Formula, System, Functional, Remark, Result
a-InGaZnO (In:Ga:Zn = 4:2:3), "H atom (of a hydroxyl; nearest O at 0.989 and 1.73 Å; its O has Zn at 2.10 Å (which has 4 O), In at 2.16 Å (6 O), In at 2.25 Å (6 O)) at interstitial H (charge +1; as a hydroxyl; nearest metals Zn at 2.4 Å, Zn at 2.5 Å, Ga at 2.6 Å, In at 2.7 Å and In at 2.8 Å)", HSE06 on r2SCAN geometries, "such values missed their lab check, which had only other elements; a learned potential made the glass", NQCC C_Q for ²H 0.216 MHz; quadrupolar asymmetry parameter ηQ 0.04
Ru + Hg system (two neutral atoms in free space), "lowest potential curve found, separated-atom asymptote set to zero", scalar-relativistic LDA, not checked against measurements, interatomic potential at 1.5 Å 31.04 eV; interatomic potential at 1.6 Å 19.97 eV; interatomic potential at 1.8 Å 7.655 eV; interatomic potential at 2 Å 2.148 eV; interatomic potential at 2.2 Å 0.008 eV; interatomic potential at 2.4 Å -0.630 eV
reaction Ir(cod)* → Ir* + cod* on Ir(211), "cod: 1,5-cyclooctadiene", optB88-vdW//rev-vdW-DF2, this method puts whole depositions too far uphill, ΔEr (each adsorbed species calculated separately) 0.15 eV
bare Ru(0001) surface, "reaction Hf(NEtMe)4 → C12H31HfN4* + H* (by C-H scission; Hf(NEtMe)4 = tetrakis(ethylmethylamido)hafnium) at a full inhibitor layer of ethanol (bound by EtOH → C2H5O* + ½ H2; 5.7 per nm²), 1.57 nm² surface unit cell, gas-phase pressure of 10 Pa", transition-state theory on rev-vdW-DF2//r2SCAN+rVV10, "not checked against measurements; a product has no bond to the surface, and might desorb; an unconfirmed saddle; the inhibitors move aside, over an unknown barrier; with estimated vibrations", "lg(k_rev/s⁻¹), T = 250 °C 9.1"
"CH₂OH on Si-terminated RhSi(011) in the MnP structure, indexed with b < a < c", -, rev-vdW-DF2, -, q_ads (Bader) -0.62 e; ΔΦ upon adsorption (1 adsorbate per 1.58 nm²) 0.21 eV; wavenumber of the stiffest harmonic adsorbate mode 3509 cm⁻¹
amorphous SiO₂ surface bearing 4.1 OH groups per nm², "bis(acetylacetonato)dicarbonylruthenium adsorbed on a full inhibitor layer of (dimethylamino)trimethylsilane (bound by SiMe3(NMe2) + H* → SiC3H9* + C2H7N; 2.8 per nm²), 1.45 nm² surface unit cell, gas-phase pressure of 10 Pa", transition-state theory on HSE06-D3(BJ)//r2SCAN+rVV10, not checked against measurements; one patch of a glass that a learned potential made; the slab has a lower form; with estimated vibrations, "log10 of the equilibrium fractional coverage by the intact molecule at 250 °C, ignoring reactions -7.1"
gas-phase reaction Y(guan)3 → Y(guan)2 + guan, "guan: N,N'-diisopropyl-2-dimethylamidoguanidinato", ωB97M-V//PBE0-D3(BJ), not checked against measurements; the functionals disagree widely, "reaction enthalpy for bond cleavage at 298 K 519.1 kJ/mol; ΔG (298 K, 1 bar) 443 kJ/mol; ΔG (500 K, 1 bar) 390 kJ/mol; ΔG (700 K, 1 bar) 338 kJ/mol"
"Pt(111), with a quarter layer of O in fcc hollows (2×2)", "band of the antisymmetric Pt-O stretch of O bonded to three Pt (8 modes per cell), 1.1 nm² cell", r2SCAN+rVV10, not checked against measurements, per-cell infrared absorption intensity for light polarized normal to the surface 0.0 km/mol
a-InGaZnO (In:Ga:Zn = 2:3:1), "O atom (bonded to 1 In, 1 Ga and 2 Zn; 3.74 Å from the defect) at an O vacancy holding two H (charge 0; as two H on metals; the missing O was bonded to 1 In and 2 Ga; nearest metals Ga at 1.8 Å, In at 2.1 Å, Ga at 2.5 Å, Zn at 3.3 Å and Ga at 3.4 Å)", DFT-r2SCAN, not checked against measurements; a learned potential made the glass; with the core hole its sign may differ, O 1s XPS binding energy shift (initial-state approximation) referenced to the mean of all O sites in the defect-free film 0.21 eV; initial-state chemical shift of the O 1s XPS binding energy from the same atom's defect-free value 0.01 eV
H₂ on the Si-terminated C49-TiSi₂(021) surface (a < c < b), -, RPBE//rev-vdW-DF2, the same calculation in rev-vdW-DF2 missed its lab check, binding energy to the surface (negative if bound) 0.01 eV
layered hexagonal (held flat) AlN with Sc on 27.1% of the cation sites, "clamped to the wurtzite phase's (0001) plane at 0% biaxial strain, one quasi-random Al35Sc13N48 cell", HSE06 on r2SCAN+rVV10 geometries, this method missed its lab check, calculated band gap Eg (counting any defect levels) 2.8 eV
"hydroxylated monoclinic HfO2(-111), with 2.3 terminal OH and 2.3 bridging OH per nm²", "band of the antisymmetric deformation of CH3 bonded to N (4 modes per cell) at the reacting site after the step O-H* + SiMe2(NMe2)2 → O-SiMe2(NMe2)* + HNMe2, 1.3 nm² cell", rev-vdW-DF2, such values missed their lab check in r2SCAN+rVV10; the product may have lower forms, mean harmonic wavenumber weighted by IR intensity 1448 cm⁻¹
SiH₂Cl₂ adsorbate on Mo(321), -, rev-vdW-DF2, "this method missed its lab check on binding energies; some starts fell apart, so it may be short-lived", "ΔG_ads (harmonic approximation, 200 °C, 10 Pa) 0.36 eV; ΔG_ads (harmonic approximation, 300 °C, 10 Pa) 0.60 eV; ΔG_ads (harmonic approximation, 400 °C, 10 Pa) 0.84 eV"
surface reaction CCHCHCHCO_ads → CHCHCHC_ads + CO_ads over Ni(111), -, harmonic transition-state theory on rev-vdW-DF2, this method missed its lab check on barriers, "base-10 logarithm of the forward reaction rate constant in s⁻¹ at 200 °C 8.7; base-10 logarithm of the forward reaction rate constant in s⁻¹ at 300 °C 9.5; base-10 logarithm of the forward reaction rate constant in s⁻¹ at 400 °C 10.1; log10 of the reverse rate coefficient in s⁻¹ per surface site at 300 °C, for unit coverages of the reacting species 2.6"
a-InGaZnO₄ at a low density of 5.24 g/cm³, "O atom (neighbours Ga at 1.86 Å (which has 4 O), Ga at 1.86 Å (4 O), In at 2.17 Å (5 O)), defect-free, melt-quenched sample 3", r2SCAN ΔSCF, not checked against measurements; a learned potential made the glass, "O 1s chemical shift in binding energy, referenced to the average of all O sites in the defect-free film 0.07 eV"
the gas-phase dissociative ionization e⁻ + SiF2I2 → SiFI2⁺ + F + 2 e⁻, -, PBE0-D3(BJ)//ωB97X-D3(BJ), not checked against measurements, thermochemical threshold at 0 K 13.82 eV